crystal, system, functional, remark, result
gaseous GaMe2(OAc), name: (acetato)dimethylgallium, PBE0-D3(BJ)//ωB97X-D3(BJ), not checked against measurements, VIE 9.71 eV; adiabatic ionization energy 8.83 eV
gaseous AlBr3(py), name: tribromo(pyridine)aluminium, r²SCAN-D4//ωB97X-D3(BJ), not checked against measurements, VIE 9.02 eV; adiabatic ionization energy 8.84 eV; EA_vert 1.05 eV; EA_ad 1.56 eV; E(neutral) − E(anion) at the anion's equilibrium geometry 1.82 eV
gaseous Me-amd, "name: the neutral radical of the N,N'-dimethylacetamidinato ligand", CCSD(T)//ωB97X-D3(BJ), not checked against measurements, VIE 9.06 eV; adiabatic ionisation energy to the rearranged cation 8.24 eV; EA_vert 1.54 eV; E(neutral) − E(anion) at the anion's equilibrium geometry 1.87 eV
gaseous Ru(CO)(PMe3), name: carbonyl(trimethylphosphine)ruthenium, PBE0-D3(BJ)//ωB97X-D3(BJ), not checked against measurements; a ground state's spin is unsure, VIE 5.96 eV; adiabatic ionization energy 5.78 eV; EA_vert 0.34 eV; EA_ad 0.53 eV
gaseous Ga(acac)2, name: bis(acetylacetonato)gallium, B2GP-PLYP-D3(BJ)//ωB97X-D3(BJ), not checked against measurements, VIE 4.80 eV; adiabatic ionization energy 4.44 eV; AEA with rearrangement upon electron attachment 1.78 eV; vertical detachment energy of the rearranged negative ion 3.67 eV
gaseous GeHCl2, name: dichlorogermyl radical, B2GP-PLYP-D3(BJ)//ωB97X-D3(BJ), not checked against measurements, VIE 9.24 eV; adiabatic ionization energy 8.15 eV; EA_vert 2.08 eV; EA_ad 2.97 eV; E(neutral) − E(anion) at the anion's equilibrium geometry 3.58 eV
gaseous IrCl2Br, name: bromodichloroiridium, ωB97M-V//ωB97X-D3(BJ), not checked against measurements, VIE 9.68 eV; EA_vert 3.30 eV
gaseous TaEtCl, name: chloro(ethyl)tantalum, r²SCAN-D4//ωB97X-D3(BJ), not checked against measurements; a ground state's spin is unsure, VIE 7.12 eV; adiabatic ionisation energy to the rearranged cation 6.81 eV; EA_vert 0.60 eV; EA_ad 0.53 eV; E(neutral) − E(anion) at the anion's equilibrium geometry 0.96 eV
gaseous (CH2SiH3)2, "name: 1,4-disilabutane", ωB97M-V//ωB97X-D3(BJ), -, VIE 10.11 eV; adiabatic ionization energy 9.10 eV
gaseous SiPhCl2, name: dichloro(phenyl)silicon, B2GP-PLYP-D3(BJ)//ωB97X-D3(BJ), not checked against measurements, VIE 7.86 eV; adiabatic ionization energy 6.73 eV; EA_vert 1.46 eV; EA_ad 2.30 eV; E(neutral) − E(anion) at the anion's equilibrium geometry 3.14 eV
gaseous ReBr3, name: rhenium tribromide, B2GP-PLYP-D3(BJ)//ωB97X-D3(BJ), not checked against measurements, VIE 8.31 eV; adiabatic ionization energy 7.81 eV; EA_vert 2.54 eV; EA_ad 2.48 eV; E(neutral) − E(anion) at the anion's equilibrium geometry 2.95 eV
gaseous SiH(NEt2)2, name: bis(diethylamido)hydridosilicon, PBE0-D3(BJ)//ωB97X-D3(BJ), not checked against measurements, VIE 6.50 eV; adiabatic ionization energy 5.27 eV; EA_vert 0.17 eV; EA_ad 0.97 eV; E(neutral) − E(anion) at the anion's equilibrium geometry 1.77 eV
gaseous CF3CF2CH3, "name: 1,1,1,2,2-pentafluoropropane", r²SCAN-D4//ωB97X-D3(BJ), this method's mean absolute error is over its lab check's limit, VIE 12.12 eV
gaseous Rh(EtCp)(cod), "name: (1,5-cyclooctadiene)(ethylcyclopentadienyl)rhodium", ωB97M-V//ωB97X-D3(BJ), not checked against measurements, VIE 6.88 eV; adiabatic ionization energy 6.37 eV
gaseous CrO2, name: chromium dioxide, ωB97M-V//ωB97X-D3(BJ), not checked against measurements; the double hybrid and the other functionals disagree; spin-contaminated, VIE 10.30 eV
gaseous HfMeCl3, name: trichloro(methyl)hafnium, ωB97M-V//ωB97X-D3(BJ), not checked against measurements, VIE 10.79 eV; adiabatic ionization energy 9.82 eV; EA_vert 0.20 eV; EA_ad 0.79 eV; E(neutral) − E(anion) at the anion's equilibrium geometry 1.89 eV
gaseous InCl2(NEtMe), name: dichloro(ethylmethylamido)indium, r²SCAN-D4//ωB97X-D3(BJ), not checked against measurements, VIE 8.23 eV; EA_vert 0.44 eV; EA_ad 1.94 eV; E(neutral) − E(anion) at the anion's equilibrium geometry 2.58 eV
gaseous BrCN, name: cyanogen bromide, r²SCAN-D4//ωB97X-D3(BJ), this method's mean absolute error is over its lab check's limit, VIE 11.60 eV
gaseous CHF2O, name: difluoromethoxy radical, ωB97M-V//ωB97X-D3(BJ), not checked against measurements, VIE 13.15 eV; adiabatic ionisation energy to the rearranged cation 7.30 eV; EA_vert 3.05 eV; E(neutral) − E(anion) at the anion's equilibrium geometry 4.36 eV
gaseous BH2I, name: iodoborane, PBE0-D3(BJ)//ωB97X-D3(BJ), -, VIE 9.82 eV; adiabatic ionization energy 9.77 eV
gaseous BCl(OH), name: chloro(hydroxo)boron, CCSD(T)//ωB97X-D3(BJ), not checked against measurements, "VIE 8.67 eV; adiabatic ionization energy 7.08 eV; EA_vert 0.55 eV; EA (adiabatic, anion made up of loosely associated fragments) 2.03 eV; VDE of the anionic complex of weakly interacting fragments 4.66 eV"
gaseous Te(NHMe)2, name: bis(methylamido)tellurium, r²SCAN-D4//ωB97X-D3(BJ), not checked against measurements, VIE 7.92 eV; adiabatic ionization energy 7.17 eV; EA_ad 0.49 eV; E(neutral) − E(anion) at the anion's equilibrium geometry 1.45 eV
gaseous Co(C2Me2)(CO)(NO), name: (2-butyne)(carbonyl)(nitrosyl)cobalt, ωB97M-V//ωB97X-D3(BJ), not checked against measurements; spin-contaminated, VIE 7.34 eV; adiabatic ionization energy 6.89 eV
gaseous TaCl3(OtBu), name: (tert-butoxo)trichlorotantalum, r²SCAN-D4//ωB97X-D3(BJ), not checked against measurements, VIE 6.90 eV; adiabatic ionization energy 6.06 eV; EA_vert 0.66 eV; EA_ad 1.35 eV; E(neutral) − E(anion) at the anion's equilibrium geometry 2.12 eV
gaseous SiH3(OH), name: silanol, PBE0-D3(BJ)//ωB97X-D3(BJ), not checked against measurements, VIE 11.24 eV; adiabatic ionization energy 10.68 eV
gaseous InHMe, name: hydrido(methyl)indium, B2GP-PLYP-D3(BJ)//ωB97X-D3(BJ), not checked against measurements, VIE 7.16 eV; adiabatic ionization energy 6.19 eV; EA_vert 0.80 eV; EA_ad 1.25 eV; E(neutral) − E(anion) at the anion's equilibrium geometry 1.52 eV
gaseous B2(OH)4, name: tetrahydroxydiboron, r²SCAN-D4//ωB97X-D3(BJ), this method's mean absolute error is over its lab check's limit, VIE 10.37 eV
gaseous InMeI, name: iodo(methyl)indium, ωB97M-V//ωB97X-D3(BJ), not checked against measurements, VIE 7.58 eV; adiabatic ionization energy 6.66 eV; EA_ad 2.25 eV
gaseous SF2Br, name: bromodifluorosulfur, B2GP-PLYP-D3(BJ)//ωB97X-D3(BJ), not checked against measurements, VIE 10.37 eV; EA_vert 2.50 eV; EA_ad 3.56 eV; E(neutral) − E(anion) at the anion's equilibrium geometry 4.21 eV
gaseous Zr(OtBu)4, name: tetrakis(tert-butoxo)zirconium, ωB97M-V//ωB97X-D3(BJ), not checked against measurements, VIE 9.26 eV; adiabatic ionization energy 8.50 eV
gaseous SbMe, name: methylantimony, ωB97M-V//ωB97X-D3(BJ), not checked against measurements, VIE 7.95 eV; adiabatic ionization energy 7.88 eV; EA_vert 0.93 eV; EA_ad 1.00 eV; E(neutral) − E(anion) at the anion's equilibrium geometry 0.99 eV
gaseous GeCl2(NMe3), name: dichloro(trimethylamine)germanium, r²SCAN-D4//ωB97X-D3(BJ), not checked against measurements, "VIE 8.60 eV; adiabatic ionization energy 8.05 eV; EA (adiabatic, anion made up of loosely associated fragments) 0.56 eV; VDE of the anionic complex of weakly interacting fragments 1.87 eV"